Sn substituting for Pt in 1T-PtSe2 (P-3m1) (1 in 9) was studied in r²SCAN+rVV10 (remark: doubtful: it includes the strain energy of another functional's geometry), where its substitution energy equals 0.00 eV. Within N12, Ir-site Ag (site 2 of 3) in Ir5V3 (Amm2) (1/20 substitution) (remark: doubtful: it includes the strain energy of another functional's geometry) is found to have a substitution energy of 1.84 eV. Within DFT (PBEsol), vanadium-site Ge in zircon-type lutetium orthovanadate (1/6 substitution) is found to have a substitution energy of 5.11 eV. Pt substituting for Ir (site 2 of 2) in MoIr2 (Pnma) (1 in 16) was studied in hybrid DFT (HSE06), where its substitution energy equals 0.26 eV. Within MACE-MPA-0 (machine-learned potential), In-site Si (site 2 of 6) in In2NP (P3m1) (1/18 substitution) is found to have a substitution energy of -1.00 eV. Hg-site Na in HgCuAgGeTe4 (I-4) (1/5 substitution) was studied in vdW-DF2, where its substitution energy equals -1.33 eV. Within PET-OMat-S (machine-learned potential), Mn-site Co in Al12Mn (Im-3) (1/4 substitution) is found to have a substitution energy of 0.36 eV. Within PET-OMAD-S (machine-learned potential), Al substituting for Si in Mg2SnSiN4 (I-42m) (1 in 5) is found to have a substitution energy of 1.28 eV. Mg-site Cd (site 2 of 3) in Y2Mg9Sr (C2/m) (1/27 substitution) was studied in MACE-MPA-0 (machine-learned potential), where its substitution energy equals -0.44 eV. Within DFT (r2SCAN), Ta substituting for Nb in Nb2Ga3Al3 (P-4m2) (1 in 8) (remark: doubtful) is found to have a substitution energy of 0.54 eV. In-site Bi in chalcopyrite copper indium sulfide (I-42d) (1/8 substitution) was studied in DFT (PBEsol), where its substitution energy equals 1.40 eV. Within PET-MAD-S 1.6 (machine-learned potential), Mg-site Pb in Heusler InNi2Mg (Fm-3m) (1/8 substitution) is found to have a substitution energy of 1.43 eV. Within r²SCAN+D3(BJ), F-site O (site 5 of 6) in AuAs2F12 (P-1) (1/24 substitution) is found to have a substitution energy of 1.73 eV. Within DFT (r2SCAN), Al-site Si (site 2 of 4) in ordered Ga0.125Al0.875P (P-42m) (1/14 substitution) is found to have a substitution energy of 2.03 eV. Within DFT (r2SCAN), In-site Pb in InAgLi2Cl6 (R3) (1/4 substitution) is found to have a substitution energy of 1.57 eV. Co-site Li in chi-Co3W (1/18 substitution) was studied in MACE-MPA-0 (machine-learned potential), where its substitution energy equals 1.40 eV. Within optB88-vdW, Ti-site Bi (site 2 of 2) in Ti3NTe (Cmcm) (1/18 substitution) (remark: doubtful: it includes the strain energy of another functional's geometry) is found to have a substitution energy of 3.55 eV. In-site Ga (site 1 of 3) in tetragonal indium(III) sulfide (1/16 substitution) was studied in r²SCAN+D3(BJ), where its substitution energy equals 0.32 eV. As-site Ge (site 2 of 3) in AlGa4P2As3 (Imm2) (1/15 substitution) was studied in PET-MAD-S 1.6+D3(BJ) (machine-learned potential), where its substitution energy equals 1.67 eV. Within DFT (PBEsol), S substituting for P in InGaPSb (I212121) (1 in 8) (remark: doubtful) is found to have a substitution energy of -0.01 eV. Ti-site Mo in RuTi2 (I4/mmm) (1/18 substitution) was studied in r²SCAN+SOC, where its substitution energy equals 0.28 eV. Within r²SCAN+rVV10, Ga-site Sn (site 1 of 8) in Ga8TeSe4S3 (P3m1) (1/24 substitution) is found to have a substitution energy of 1.69 eV. Ge-site As in orthorhombic copper germanate (1/8 substitution) was studied in r²SCAN+rVV10 (remark: not the ground state), where its substitution energy equals 2.25 eV. Cd-site Zn in CdF2 (cadmium fluoride) (P42/mnm) (1/8 substitution) was studied in DFT (PBEsol), where its substitution energy equals -0.33 eV. Within hybrid DFT (HSE06), Nb-site Ag in Nb2C (diniobium carbide) (P-3m1) (1/18 substitution) is found to have a substitution energy of 3.46 eV. Within PET-OMat-S (machine-learned potential), Ni-site Co in NiAl3 (nickel trialuminide) (Pmmm) (1/8 substitution) is found to have a substitution energy of 0.05 eV. Within DFT (PBEsol), Zr-site Na in Zn9Zr2Y (C2/m) (1/6 substitution) is found to have a substitution energy of 1.41 eV. Within r²SCAN+rVV10, S-site Br in Rh2NiS4 (I41/amd) (1/16 substitution) (remark: doubtful: it includes the strain energy of another functional's geometry) is found to have a substitution energy of 0.54 eV. Ba-site Lu in rhombohedral barium bismuthate (R-3) (1/6 substitution) was studied in hybrid DFT (HSE06), where its substitution energy equals -1.30 eV. Within DFT (LDA), Sn-site Ge (site 3 of 3) in Sn4Zn3AgCa2 (C222) (1/12 substitution) (remark: doubtful: it includes the strain energy of another functional's geometry) is found to have a substitution energy of -0.13 eV. Within DFT (r2SCAN), Mg-site Ag in HgCd2MgS4 (Pm) (1/4 substitution) is found to have a substitution energy of 4.02 eV. Ti-site Sc in Heusler AlPd2Ti (1/8 substitution) was studied in hybrid DFT (HSE06), where its substitution energy equals -1.06 eV.